Compound & System & Functional & Remark & Result \\
\hline
H⁺ dissociation from N$_{2}$H$_{5}$⁺ (the conjugate acid of N$_{2}$H$_{4}$) in aqueous medium & ligand, in any protonation state: hydrazine & ωB97M-V/SMD//B3LYP-D4 with 12 explicit outer waters & the method's mean absolute error on like measurements is 1.1 log units & acidity constant pK_a at 25 °C 6.8; standard reaction Gibbs energy at 25 °C 38.7 kJ mol⁻¹ \\
gaseous TaCl3(NH2) & name: amidotrichlorotantalum & binary-encounter-Bethe (BEB) theory on Hartree-Fock orbitals with an ωB97M-V threshold & not checked against measurements; Hartree-Fock's electronic state may differ from DFT's & total electron impact ionisation cross-section at 50 eV 14.9 Å²; total electron impact ionisation cross-section at 70 eV 15.7 Å²; total electron impact ionisation cross-section at 100 eV 15.2 Å²; total electron impact ionisation cross-section at 200 eV 12.0 Å²; total electron impact ionisation cross-section at 500 eV 6.96 Å²; total electron impact ionisation cross-section at 1000 eV 4.21 Å² \\
a-HfAl$_{2}$O$_{5}$ & one H2O molecule, guest in the most stable position of one cell, its centre 0.94 Å from the nearest atom of the empty glass, nearest guest–host pair H–O at 1.38 Å & PBE0-D3(BJ) on r²SCAN+rVV10 geometries & not checked against measurements; a learned potential made the glass; bonds of the glass change; for the intact gas, which may also react with the glass; counted from a lower form of the glass & ΔE$_{sol}$ (free gas → dissolved state, negative if exothermic) -0.66 eV \\
pair of neutral C and P atoms in vacuum & head-on approach along the lowest potential curve found, at the stated c.m. energy & scalar-relativistic r²SCAN & not checked against measurements & distance of closest approach at 1 eV 1.202 Å; distance of closest approach at 3 eV 1.165 Å; distance of closest approach at 10 eV 1.076 Å; distance of closest approach at 30 eV 0.931 Å; distance of closest approach at 100 eV 0.691 Å; distance of closest approach at 300 eV 0.4738 Å \\
Cl-covered Si(110) & reaction SiH4(g) + Cl* → H* + SiH3Cl(g) (exchange with a surface group; the two bonds swap partners) at a surface Si atom, 1.25 nm² cell & transition-state theory on ωB97M-V//r²SCAN+rVV10 & not checked against measurements; includes the strain of a crowded layer & log10(rate/s⁻¹) per free site from the gas at 1 Torr, 400 °C -14.6; log10(rate/s⁻¹) per free site from the gas at 1 Torr, 600 °C -10.7; log10(rate/s⁻¹) per free site from the gas at 1 Torr, 800 °C -8.2; log10(rate/s⁻¹) per free site from the gas at 1 Torr, 1000 °C -6.4 \\
HCl-induced splitting of Ga(OH)$_{2}$(H$_{2}$O)-PH$_{2}$ (GaP model cluster) at its Ga–P bond under aqueous conditions & explicit solvation by 3 extra waters, 1 molar etchant in preassociated form, bond from metal to entering group formed first & r²SCAN-D4/SMD//B3LYP-D4 & this method missed its lab check; in ωB97M-V/SMD it lies below a neighboring minimum, so is no barrier from that side; includes the metal's uptake of water; the metal may hold too few waters & ΔG(TS3, Ga–P cleavage) vs. separated reactants at 25 °C -33.6 kJ mol⁻¹ \\
gaseous InMe2(OtBu)⁻ & doublet, anion of: (tert-butoxo)dimethylindium & ωB97X-D3(BJ) & - & In Hirshfeld charge 0.20 e; lowest net Hirshfeld charge of an individual CH₃ ligand -0.34 e; Hirshfeld charge per methyl ligand (most positive value) -0.33 e; sum of Hirshfeld atomic charges over the tert-butoxido ligand -0.53 e; Hirshfeld spin population on the In atom 0.70; Hirshfeld spin population on each methyl ligand 0.11 \\
Li atom dissolved interstitially in amorphous CaMgSi$_{2}$O$_{6}$ & q = +1, midgap Fermi level, mean over the most stable site in each supercell & r2SCAN & not checked against measurements; a learned potential made the glass & solution energy relative to bulk Li -2.08 eV; solution energy relative to a free Li atom -3.65 eV \\
aqueous C2H3O2S⁻ & singlet, protonated at thiol S; ligand, in any protonation state: thioglycolate & B3LYP-D4/C-PCM with no outer waters & - & S-H bond distance (most positive H) 1.350 Å; vibrational ZPE 127.3 kJ mol⁻¹ \\
an interstitial O2 molecule in amorphous In-Zn oxide (In:Zn = 1:3) & at a site beside a void where it rests at charge 0 as a triplet O2 molecule, with O bonded to no metal, and O bonded to no metal, Fermi level at the conduction band minimum, against O2 gas & HSE06 (relaxed in HSE06) & a learned potential made the glass; not checked against measurements, and a related check on crystals missed; without dispersion; one site in one model & energy of formation for charge state 0 1.36 eV; energy of formation for charge state -1 1.06 eV; energy of formation for charge state -2 0.66 eV \\
H2O2 adsorbed on hydroxylated monoclinic ZrO2(-111), with 4.5 bridging OH per nm² & coverage 0.75 per nm², intact & r²SCAN+rVV10 & at best metastable, as a reacted form is lower in r2SCAN+rVV10; a bond of the surface opens & substrate deformation energy E$_{def}$,sub 0.45 eV; adsorbate strain energy (distortion/interaction analysis) 0.19 eV; interaction energy between the distorted adsorbate and distorted surface -2.06 eV; change in nonlocal dispersion energy on adsorption -0.15 eV; change in vibrational zero-point energy (ZPE) due to adsorption 0.06 eV; maximum adsorbate vibrational wavenumber (harmonic approximation) 3346 cm^-1 \\
a-TiO$_{2}$ with a surface OH coverage of 4.1 per nm² & reaction O-H* + Ru(tmm)(CO)3 → O-Ru(CO)3(tmm·H)* (Ru(tmm)(CO)3 = tricarbonyl(trimethylenemethane)ruthenium) at a full inhibitor layer of butanethiol (bound by BuSH + OH* → C4H9S* + H2O; 2.7 per nm²), less one molecule per cell,, supercell area 1.46 nm², p$_{gas}$ = 10 Pa & transition-state theory on HSE06-D3(BJ)//r²SCAN+rVV10 & not checked against measurements; one patch of a glass that a learned potential made; with estimated vibrations & log10 of the rate constant from the adsorbed state in s⁻¹ at 250 °C 3.4 \\